{"formula": "ScRhCuSi2", "sg": "I-4m2", "xc": "DFT (r2SCAN)", "volume [Å³/atom]": 15.0}
{"formula": "CoPt2Ni2", "sg": "R3m", "xc": "DFT (PBEsol)", "bulk modulus [GPa]": 248}
{"formula": "CaB2C2", "sg": "I4/mcm", "case": "(100) surface, 10.7 Å film", "xc": "revTPSS", "ionization potential [eV]": 5.07}
{"formula": "Cs3Ca3SeI8", "sg": "Cm", "case": "dopants far apart", "xc": "DFT (PBEsol)", "remark": "doubtful: the reference from which the result counts may be unsound", "interaction energy of the pair (negative for attraction) [eV]": 0.007}
{"formula": "MgSnO2", "sg": "Pmm2", "case": "sheet, 1 layer", "xc": "HISS", "calculated smallest direct gap [eV]": 3.594}
{"formula": "NbIr4Al5", "sg": "P4/mmm", "xc": "OFR2", "density of states within about 0.4 eV of the Fermi level [states/eV per atom]": 0.286}
{"formula": "HfTi3Pd2", "sg": "P4mm", "case": "neutral palladium monovacancy (8-fold site), cell size N_atoms = 24", "xc": "DFT (r2SCAN)", "mean outward shift of the defect site's first shell of neighbours [Å]": -0.077, "largest shift of a host atom [Å]": 0.083}
{"formula": "KTiPSe5", "sg": "P-1", "case": "neutral phosphorus antisite on the selenium site (site 4 of 4), cell size N_atoms = 32", "xc": "hybrid DFT (HSE06)", "calculated widest gap near the Fermi level [eV]": 1.323, "calculated gap between filled and empty levels [eV]": 1.323, "net spin moment of the cell [μB]": 1, "largest spin moment on one atom [μB]": 0.344}
{"formula": "Cd3Hg2STe4", "sg": "R3m", "case": "indium at the mercury position (next to 4 Te), substitution level 1/8", "xc": "hybrid DFT (HSE06)", "calculated widest gap near the Fermi level [eV]": 0.392, "calculated gap between filled and empty levels [eV]": 0.000}
{"formula": "FeZn", "sg": "P4/mmm", "case": "(110) surface, 10.7 Å film", "xc": "DFT (r2SCAN)", "magnetic moment [μB/atom]": 1.29}
{"formula": "AgNCO", "sg": "R-3", "xc": "vdW-DF-cx", "remark": "doubtful: it includes the strain energy of another functional's geometry", "formation energy [eV/atom]": 0.38}
{"formula": "Cu3SbTe4", "sg": "Pmn21", "case": "bismuth at the antimony position, substitution level 1/4", "xc": "r²SCAN+D4", "density of states within about 0.4 eV of the Fermi level [states/eV per atom]": 0.411}
{"formula": "ScInSe2", "sg": "R3m", "xc": "SevenNet-0 (machine-learned potential)", "bulk modulus [GPa]": 37}
{"formula": "Mg6CoNiAu4", "sg": "I4/mmm", "xc": "DFT (r2SCAN)", "density of states within about 0.4 eV of the Fermi level [states/eV per atom]": 0.327, "spin polarisation near the Fermi level [%]": -4.81, "largest spin moment on one atom [μB]": 1.596}
{"formula": "Nb2Ru3In", "sg": "P4/mmm", "case": "neutral ruthenium antisite on the indium site, cell size N_atoms = 24", "xc": "DFT (r2SCAN)", "mean outward shift of the defect site's first shell of neighbours [Å]": -0.009, "largest shift of a host atom [Å]": 0.220}
{"formula": "TiTa2WN4", "sg": "P3m1", "xc": "DFT (PBEsol)", "density of states within about 0.2 eV of the Fermi level [states/eV per atom]": 0.263}